Computed values

2H-WSe2, Bi_W defect, substituted fraction x = 1/8 | DFT (LDA) (remark: doubtful) | total magnetic moment per cell: 0.001 μ_B | largest local magnetic moment (spin contribution): 0.000 μ_B